First-principles data

At the MACE-MPA-0 (machine-learned potential) level, Nb₇Pb (#139) shows a shear modulus (Hill average) of 37.69 GPa, a Young's modulus (Hill average) of 105.5 GPa, an elastic constant C11 of 222.7 GPa, an elastic constant C12 of 167.4 GPa, an elastic constant C13 of 146.3 GPa and an elastic constant C33 of 216.7 GPa.
At the MACE-MPA-0 (machine-learned potential) level, O₆SrTeZr (#149) shows a shear modulus (Hill average) of 40.02 GPa, a Young's modulus (Hill average) of 103.5 GPa, an elastic constant C11 of 185.7 GPa, an elastic constant C12 of 91.84 GPa, an elastic constant C13 of 42.52 GPa and an elastic constant C33 of 94.01 GPa.
At the PBEsol level, Na2SnBr4 (Cmmm) shows a shear modulus (Hill average) of 7.63 GPa, a Young's modulus (Hill average) of 19.19 GPa, a Poisson's ratio (Hill average) of 0.258, a longitudinal speed of sound in a polycrystal of 2.492 km/s and a transverse speed of sound in a polycrystal of 1.423 km/s.
At the EAM (force field) level, CoCu₃Pt₄ (#139) shows a shear modulus (Hill average) of 55.83 GPa, a Young's modulus (Hill average) of 153.5 GPa, a Poisson's ratio (Hill average) of 0.375, a longitudinal speed of sound in a polycrystal of 4.087 km/s, a transverse speed of sound in a polycrystal of 1.830 km/s and an elastic Debye temperature of 262.6 K.
At the PET-MAD-S 1.6 (machine-learned potential) level, CsHSb (#12) shows a shear modulus (Hill average) of 5.40 GPa, a Young's modulus (Hill average) of 13.63 GPa, a Poisson's ratio (Hill average) of 0.262, a longitudinal speed of sound in a polycrystal of 2.050 km/s, a transverse speed of sound in a polycrystal of 1.165 km/s and an elastic Debye temperature of 117.3 K.
According to MACE-MPA-0 (machine-learned potential), AgCu3Bi3 (I4mm) has a shear modulus (Hill average) of 11.14 GPa, a Young's modulus (Hill average) of 30.91 GPa, an elastic constant C11 of 69.24 GPa, an elastic constant C12 of 42.93 GPa, an elastic constant C13 of 34.72 GPa and an elastic constant C33 of 52.92 GPa.
According to MACE-MPA-0 (machine-learned potential), Y3SbO6 (R-3) has a shear modulus (Hill average) of 48.96 GPa, a Young's modulus (Hill average) of 129.8 GPa, an elastic constant C11 of 198.0 GPa, an elastic constant C12 of 85.67 GPa, an elastic constant C13 of 96.60 GPa and an elastic constant C33 of 166.4 GPa.
According to PET-OMAD-S (machine-learned potential), Pb6SnSTe6 (R3m) has a shear modulus (Hill average) of 20.85 GPa, a Young's modulus (Hill average) of 53.64 GPa, an elastic constant C11 of 69.51 GPa, an elastic constant C12 of 21.58 GPa, an elastic constant C13 of 35.25 GPa and an elastic constant C33 of 53.09 GPa.
At the Stillinger-Weber (force field) level, Cd₄SSe₂Te (#115) shows a shear modulus (Hill average) of 28.46 GPa, a Young's modulus (Hill average) of 72.02 GPa, an elastic constant C11 of 87.60 GPa, an elastic constant C12 of 26.91 GPa, an elastic constant C13 of 36.81 GPa and an elastic constant C33 of 84.23 GPa.
According to MACE-MPA-0 (machine-learned potential), Al₄Ni₇Y (#6) has a shear modulus (Hill average) of 42.24 GPa, a Young's modulus (Hill average) of 113.3 GPa, a Poisson's ratio (Hill average) of 0.342, a longitudinal speed of sound in a polycrystal of 5.274 km/s, a transverse speed of sound in a polycrystal of 2.587 km/s and an elastic Debye temperature of 364.9 K.
According to Stillinger-Weber (force field), CdSe₄TeZn₄ (#160) has a shear modulus (Hill average) of 28.92 GPa, a Young's modulus (Hill average) of 76.01 GPa, an elastic constant C11 of 125.3 GPa, an elastic constant C12 of 55.75 GPa, an elastic constant C13 of 41.43 GPa and an elastic constant C33 of 95.12 GPa.
According to MACE-MPA-0 (machine-learned potential), Al₄FeNi₂ (#139) has a shear modulus (Hill average) of 78.71 GPa, a Young's modulus (Hill average) of 198.8 GPa, an elastic constant C11 of 232.2 GPa, an elastic constant C12 of 79.90 GPa, an elastic constant C13 of 111.5 GPa and an elastic constant C33 of 187.8 GPa.
According to PET-OMat-S (machine-learned potential), Co₂HfZn₂Zr (#38) has a shear modulus (Hill average) of 58.84 GPa, a Young's modulus (Hill average) of 154.6 GPa, a Poisson's ratio (Hill average) of 0.313, a longitudinal speed of sound in a polycrystal of 4.802 km/s, a transverse speed of sound in a polycrystal of 2.504 km/s and an elastic Debye temperature of 336.1 K.
According to SevenNet-0 (machine-learned potential), HfSTe (F-43m) has a shear modulus (Hill average) of 12.25 GPa, a Young's modulus (Hill average) of 32.26 GPa, an elastic constant C11 of 42.75 GPa, an elastic constant C12 of 22.49 GPa, an elastic constant C44 of 13.92 GPa and a Poisson's ratio (Hill average) of 0.316.
According to SevenNet-0 (machine-learned potential), AlIr₂Pt₃ (#65) has a shear modulus (Hill average) of 50.54 GPa, a Young's modulus (Hill average) of 142.2 GPa, a Poisson's ratio (Hill average) of 0.406, a longitudinal speed of sound in a polycrystal of 4.146 km/s, a transverse speed of sound in a polycrystal of 1.646 km/s and an elastic Debye temperature of 226.2 K.
According to EAM (force field), Ti3WCu3 (R3m) has a shear modulus (Hill average) of 34.57 GPa, a Young's modulus (Hill average) of 94.10 GPa, an elastic constant C11 of 170.7 GPa, an elastic constant C12 of 81.94 GPa, an elastic constant C13 of 76.80 GPa and an elastic constant C33 of 206.6 GPa.
At the PET-OMat-S (machine-learned potential) level, Sc₃Si₄Zn₄ (#71) shows a shear modulus (Hill average) of 28.67 GPa, a Young's modulus (Hill average) of 77.64 GPa, a Poisson's ratio (Hill average) of 0.354, a longitudinal speed of sound in a polycrystal of 5.230 km/s, a transverse speed of sound in a polycrystal of 2.486 km/s and an elastic Debye temperature of 326.7 K.
According to MACE-MPA-0 (machine-learned potential), Ag₂BaMgNb₂O₈ (#147) has a shear modulus (Hill average) of 23.26 GPa, a Young's modulus (Hill average) of 63.32 GPa, an elastic constant C11 of 115.6 GPa, an elastic constant C12 of 70.21 GPa, an elastic constant C13 of 50.92 GPa and an elastic constant C33 of 111.7 GPa.
According to r²SCAN, Ge₄Pd (#152) has a shear modulus (Hill average) of 36.21 GPa, a Young's modulus (Hill average) of 95.57 GPa, an elastic constant C11 of 139.8 GPa, an elastic constant C12 of 74.07 GPa, an elastic constant C13 of 60.14 GPa and an elastic constant C33 of 129.7 GPa.
At the MACE-MPA-0 (machine-learned potential) level, CdMg (#123) shows a shear modulus (Hill average) of 11.36 GPa, a Young's modulus (Hill average) of 30.89 GPa, an energy relative to the Pmma structure of 9.29 meV/atom, a Poisson's ratio (Hill average) of 0.360, a longitudinal speed of sound in a polycrystal of 3.147 km/s and a transverse speed of sound in a polycrystal of 1.473 km/s.
According to r²SCAN, ReRu3 (P63/mmc) has a shear modulus (Hill average) of 217.6 GPa, a Young's modulus (Hill average) of 542.3 GPa, an elastic constant C11 of 629.5 GPa, an elastic constant C12 of 216.1 GPa, an elastic constant C13 of 196.6 GPa and an elastic constant C33 of 732.1 GPa.
At the r²SCAN level, BrCs₂N₃ (#127) shows a shear modulus (Hill average) of 8.84 GPa, a Young's modulus (Hill average) of 22.50 GPa, an elastic constant C11 of 27.79 GPa, an elastic constant C12 of 12.12 GPa and an elastic constant C13 of 10.04 GPa.
According to PET-MAD-S 1.6 (machine-learned potential), Ag₂CuS₂Se₂Si (#5) has a shear modulus (Hill average) of 17.06 GPa, a Young's modulus (Hill average) of 46.74 GPa, a Poisson's ratio (Hill average) of 0.370, a longitudinal speed of sound in a polycrystal of 4.028 km/s, a transverse speed of sound in a polycrystal of 1.832 km/s and an elastic Debye temperature of 220.8 K.
At the PBEsol level, MoSi₂W₂ (#127) shows a shear modulus (Hill average) of 97.15 GPa, a Young's modulus (Hill average) of 258.9 GPa, an elastic constant C11 of 340.1 GPa, an elastic constant C12 of 225.4 GPa, an elastic constant C13 of 213.0 GPa and an elastic constant C33 of 336.7 GPa.
According to PET-OMat-S (machine-learned potential), BGaP₂ (#160) (lattice fixed to that of GaBAs₂) has a shear modulus (Hill average) of 55.01 GPa, a Young's modulus (Hill average) of 120.1 GPa, an elastic constant C11 of 117.3 GPa, an elastic constant C12 of 15.87 GPa, an elastic constant C13 of 6.79 GPa and an elastic constant C33 of 148.4 GPa.
At the PET-OMat-S (machine-learned potential) level, IrRh₃W₄ (#42) shows a shear modulus (Hill average) of 143.7 GPa, a Young's modulus (Hill average) of 369.1 GPa, a Poisson's ratio (Hill average) of 0.284, a longitudinal speed of sound in a polycrystal of 5.277 km/s, a transverse speed of sound in a polycrystal of 2.898 km/s and an elastic Debye temperature of 390.0 K.
According to MACE-MPA-0 (machine-learned potential), AuBa₄Ni (#12) has a shear modulus (Hill average) of 6.09 GPa, a Young's modulus (Hill average) of 15.46 GPa, a Poisson's ratio (Hill average) of 0.269, a longitudinal speed of sound in a polycrystal of 2.028 km/s, a transverse speed of sound in a polycrystal of 1.141 km/s and an elastic Debye temperature of 104.3 K.
According to r²SCAN, CaCoS₆Sr₂ (#14) has a shear modulus (Hill average) of 25.47 GPa, a Young's modulus (Hill average) of 66.37 GPa, a largest spin moment on one atom of 1.095 μB, a Poisson's ratio (Hill average) of 0.303, a longitudinal speed of sound in a polycrystal of 5.074 km/s and a transverse speed of sound in a polycrystal of 2.699 km/s.
According to bond-order (force field), Cd₂SeTe (#115) has a shear modulus (Hill average) of 18.79 GPa, a Young's modulus (Hill average) of 49.28 GPa, an energy relative to the Pmn21 structure of -0.330 meV/atom, a Poisson's ratio (Hill average) of 0.311, a longitudinal speed of sound in a polycrystal of 3.426 km/s and a transverse speed of sound in a polycrystal of 1.792 km/s.
According to PET-MAD-S 1.6 (machine-learned potential), CdBeTiSe4 (I-4) has a shear modulus (Hill average) of 15.98 GPa, a Young's modulus (Hill average) of 41.44 GPa, an elastic constant C11 of 46.02 GPa, an elastic constant C12 of 22.54 GPa, an elastic constant C13 of 29.97 GPa and an elastic constant C33 of 53.17 GPa.
At the PET-OMAD-S (machine-learned potential) level, HgPbSe₂ (#62) shows a shear modulus (Hill average) of 13.90 GPa, a Young's modulus (Hill average) of 36.11 GPa, an energy relative to the P3m1 structure of -0.31 meV/atom, a Poisson's ratio (Hill average) of 0.299, a longitudinal speed of sound in a polycrystal of 2.360 km/s and a transverse speed of sound in a polycrystal of 1.264 km/s.
According to MACE-MPA-0 (machine-learned potential), AgPtZn₇ (#42) has a shear modulus (Hill average) of 25.38 GPa, a Young's modulus (Hill average) of 69.55 GPa, a Poisson's ratio (Hill average) of 0.370, a longitudinal speed of sound in a polycrystal of 3.615 km/s, a transverse speed of sound in a polycrystal of 1.642 km/s and an elastic Debye temperature of 224.0 K.